Simulation summary

compound & space group & system & functional & result & measured \\
\hline
B1 NdSe & - & - & HSE06 & calculated band gap 0.00 eV & band gap 0 eV (NaCl type, metallic, no gap) \\
Lu & P63/mmc & - & RPBE+D3 & density of states within about 0.2 eV of the Fermi level 1.734 states/eV per atom; mean Fermi velocity 2.921 10⁵ m/s & - \\
Ge2N2O & Cmc21 & +1.5% biaxial strain in the (001) plane & PW91 & calculated band gap 2.23 eV & - \\
Zr3TiO8 & Amm2 & - & PBE & calculated smallest direct gap 2.903 eV & - \\